Computed values

Ru(0001) slab with an ordered (2×2) overlayer of O adatoms in threefold hcp positions (¼ monolayer), C atom (in C14H17Ru; bonded to H, 2 C and Ru; one of 7 alike) of the adsorbed product of the step Ru(EtCp)2 → C14H17Ru* + H* (Ru(EtCp)2 dissociates at a C-H bond of an ethyl's CH3), coverage 0.99 per nm² by r2SCAN on r2SCAN+rVV10 geometries (remark: the product may have lower forms) => Bader atomic charge q(C) in the electronic ground state -0.19 e, C Bader charge (core-hole state, incl. hole charge) -1.23 e, adsorbate Bader electron gain in the core-hole state (overstates charge transfer) 0.49, initial-state ΔBE(C 1s) range across like atoms (max − min) 0.14 eV
gallium arsenide (GaAs), Ga_As center, charge +1, spin 3/2, about Td symmetry, nucleus: As with 4 Ga at 2.45 Å, 8.03 Å from the atom with the most spin, mean of 12 alike by hybrid DFT (HSE06) (remark: the ground state is unsure; the isotropic part lacks core polarization; in a test radical the isotropic part was over 25% off the all-electron value) => isotropic part of the ⁷⁵As hyperfine interaction 4.92 MHz, ⁷⁵As anisotropic HFCC (A∥ − A_iso)/2 2.05 MHz
low-density amorphous InGaZnO4 (5.24 g/cm³), O atom (neighbours Zn at 1.89 Å (which has 4 O), In at 2.02 Å (5 O), In at 2.09 Å (5 O)), defect-free, quenched sample 3, 1 eV broadening, energy scale calibrated to ZnO's measured peak by r2SCAN with half a core hole (remark: not checked against measurements; a learned potential made the glass) => O K-edge XANES peak height (absolute cross section, peak 1 of 4) 0.90 Mb, σ_peak (O K-edge, 2nd of 4 peaks) 1.09 Mb, photoabsorption cross-section σ at the 3rd of 4 O K-edge peaks 0.57 Mb, cross section at the 4th of 4 maxima in the O K-edge XANES 0.47 Mb
zinc-blende Ge0.5Si0.5, Fe_Si center by r2SCAN with HSE06 band edges (remark: this method missed its lab check on levels) => ZPL (h⁺ capture at q = -1) 0.68 eV, E_rel (h⁺ capture at q = -1) 0.09 eV, mean phonon energy Eph for capture of a hole by the -1 charge state 28 meV, lower bound on the electron–phonon coupling strength (Huang–Rhys S) for hole capture at defect charge -1 3.2, classical hole capture barrier from the configuration coordinate diagram (initial charge -1) 0.99 eV, spectral width of the emission at T = 300 K (h⁺ capture, initial q = -1) 0.17 eV
amorphous Ga-Zn mixed oxide with a molar Ga-to-Zn ratio of 1:1, Zn atom (neighbours O at 1.94, 1.98 and 2.01 Å; H at 1.70 Å; nearest metal Ga at 2.81 Å; 1.7 Å from the defect) at an O vacancy holding two H (charge 0; as two H on metals; the missing O was bonded to 2 Ga and 1 Zn; nearest metals Ga at 1.8 Å, Zn at 1.9 Å, Ga at 2.2 Å, Zn at 3.2 Å and Ga at 3.2 Å) by LAK ΔSCF on r2SCAN geometries (remark: not checked against measurements; a learned potential made the glass) => ΔEB(Zn 2p) with respect to the pristine-film Zn average 0.01 eV
clean W(110), reaction Ta(NMe2)5 → Ta(NMe2)4* + NMe2* (Ta(NMe2)5 = pentakis(dimethylamido)tantalum) at a full inhibitor layer of bis(dimethylamino)dimethylsilane (bound by SiMe2(NMe2)2 → SiC4H12N* + C2H6N*; 1.3 per nm²), less one molecule per cell,, 1.48 nm² cell by rev-vdW-DF2//r2SCAN+rVV10 (remark: not checked against measurements; its electronic state is in doubt) => Ea from the adsorbed state 1.10 eV
amorphous In-Ga mixed oxide with a molar In-to-Ga ratio of 1:1, O atom (bonded to 3 In and 1 Ga; 3.94 Å from the defect) at interstitial H (charge -1; as H on metal; nearest metals In at 1.8 Å, Ga at 2.1 Å, In at 2.3 Å, Ga at 3.3 Å and In at 3.4 Å) by HSE06 on r2SCAN geometries (remark: such values missed their lab check; a learned potential made the glass; usually not the lowest form at this charge; the sign means little, as η is near 1) => C_Q (e²qQ/h) of ¹⁷O -1.88 MHz
O vacancy near the SiO2/strained-Si0.75Ge0.25(110) interface, strain set by Si, 0.6 Å into the amorphous SiO2 from interface 2, at a site bonded to 2 Si by HISS (remark: one site in one model; shallow levels aren't counted) => thermodynamically stable charge state for all Fermi levels in the Si0.75Ge0.25 gap 0.00 e
the reaction Al(N(CH3)2)3I* → Al(N(CH3)2)3* + I* on Al-terminated θ-CuAl2(001) by rev-vdW-DF2 (remark: this method puts whole depositions too far uphill) => energy change of the surface reaction, each species adsorbed on its own 0.12 eV
normal Hf-O bond near the interface of a-HfO2 on a-In2O3, 2.0 Å into the amorphous HfO2 from interface 1, total charge 0, reaction: among the atoms of Hf-O + HF, a step that breaks In-O, In-O, In-O, In-O, In-O, Hf-O, Hf-O, Hf-F, Hf-O, Hf-O and Hf-F and forms In-O, In-O, In-O, In-O, Hf-O, Hf-O, Hf-F, Hf-F, Hf-O and Hf-O by DFT (r2SCAN) (remark: one path at one site in one model; a more direct path may be much lower; may include a change elsewhere in the stack; not checked against measurements) => energy at the top of the minimum-energy path relative to the unreacted neutral site and isolated HF 0.33 eV
Ru2LaP2 (I4/mmm, no. 139), r2SCAN structure by hybrid DFT (HSE06) => Fermi velocity averaged over the Fermi surface 6.64 ×10⁵ m/s
amorphous-phase Ta2O5, one He atom, at one cell's lowest site, centred 2.55 Å from the nearest atom of the undisturbed glass, closest contact He to O 2.59 Å by PBE0-D3(BJ) on r2SCAN+rVV10 geometries (remark: not checked against measurements; a learned potential made the glass) => gas insertion energy E_ins (w.r.t. the free gas, negative for binding) 0.00 eV